Calculated properties

With r2SCAN meta-GGA, we obtain for Ba2LaAg5S6 (barium lanthanum silver sulfide) (C2/m, No. 12) an occupied La 4f band centre relative to the VBM of -1.57 eV, a number of 3p electrons per sulfur atom in filled states of 5.1 and an occupied S 3p band centre relative to the VBM of -2.50 eV. Calculations on BaLaAuTe3 (barium lanthanum gold telluride) (Pnma, No. 62) with r2SCAN+rVV10 yield an occupied Au 5d band centre relative to the VBM of -3.95 eV, a number of 5s electrons per tellurium atom in filled states of 1.8, an occupied Te 5s band centre relative to the VBM of -10.73 eV, a number of 5p electrons per tellurium atom in filled states of 4.8 and an occupied Te 5p band centre relative to the VBM of -2.23 eV. Calculations on CsMgPuS3 (cesium magnesium plutonium sulfide) (Cmcm, No. 63) with r2SCAN+rVV10 yield an occupied S 3p band centre relative to the VBM of -2.75 eV. With r2SCAN+rVV10, we obtain for Cs2TlAsCl6 (P21/c, No. 14) an occupied As 4s band centre relative to the VBM of -10.44 eV, a number of 4p electrons per arsenic atom in filled states of 2.2, a number of 3p electrons per chlorine atom in filled states of 5.5 and an occupied Cl 3p band centre relative to the VBM of -3.41 eV.